Crystal & Symmetry & System & Functional & Remark & Result \\
\hline
wurtzite BeO & P63mc & vacancy on O's site, charge +2 & DFT-PBEsol & a lower structure may have been missed; this charge state may not be the stable one & distance from the vacancy site to its 3 nearest Be neighbors 2.03 Å; d(vac–Be) for the 4th nearest Be atom 2.21 Å \\
IGZO (ZnInGaO₄) & R3m & B dopant on an In site & DFT-HSE06 & the carriers may be the host's own; a charge may not be stable; the host's gap may be too narrow & (2+/0) defect level above the top of the valence band 0.83 eV; (2+/0) defect level below the bottom of the conduction band 2.21 eV \\
(2×2)-O_hcp/Ru(0001) at θ_O = 0.25 & - & surface Ru atom (bonded to 9 Ru, and to N of the adsorbate; 1.1 Å below the adsorbate-free surface's top heavy atom) beside the adsorbed product of the step SiMe3(NMe2) → SiMe3* + NMe2*, areal coverage of 0.99 per square nanometer & PBEsol ΔSCF on r²SCAN+rVV10 geometries & its lab check passed, but had no case like this; the product may have lower forms & Fermi-referenced Ru 3d5/2 XPS binding energy calibrated to a single measured peak 279.92 eV; Ru 3d5/2 relative binding energy (substrate line set to zero) -0.07 eV \\
TiSi₂(001) (Strukturbericht C54, clean surface) & - & F atom (bonded to Si; one of 2 alike) of intact adsorbed SiF4, areal coverage of 0.64 per square nanometer & r²SCAN ΔSCF on r²SCAN+rVV10 geometries & its lab check passed, but had no case like this; the thin slab distorts; the surface is metastable, as it has a lower form; a bond of the surface opens & Fermi-referenced F 1s XPS binding energy calibrated to a single measured peak 686.51 eV \\
gaseous TiF3⁺ & - & singlet, cation of: titanium trifluoride & ωB97X-D3(BJ) & - & titanium–fluorine distance (centre to ligand) 1.690 Å; smallest F–Ti–F bond angle 113 deg; largest F–Ti–F bond angle 114 deg \\
monolayer Ga₂S₃ in the α-In₂Se₃ structure & - & under +4% biaxial strain, relaxed from a polar initial structure, fourfold-coordinated metal at the bottom and sixfold-coordinated metal on top & DFT-PBEsol & not checked against measurements & in-plane lattice parameter a 3.730 Å; geometric thickness (between the outermost planes of atomic centers) 5.77 Å; height of the middle anion above the metals' mean 0.354 Å; 2D electric polarization along the upward surface normal -12.07 pC/m; electrostatic potential difference (top vacuum minus bottom vacuum) -1.363 V; mean in-plane 2D stress (positive if tensile) 4.96 N/m \\
the gas-phase dissociation HfI3⁺ → HfI2 + I⁺ & - & - & ωB97M-V//ωB97X-D3(BJ) & not checked against measurements; includes a large, rough spin-orbit shift; spin-contaminated & ΔE_diss(0 K) 6.40 eV \\
Mg segregant at the N-terminated Cu(111)/WC-type TaN(0001) coincidence interface & - & most compressed Cu site, solute density 1/0.66 nm⁻², coincidence cell 4:3, twist 30°, ε(TaN) = -0.6%, -0.6% & DFT-r2SCAN & not checked against measurements; an idealized interface, with no sites tried inside the TaN & ΔE_seg (bulk Cu substitutional reference, negative = exothermic segregation) -0.15 eV \\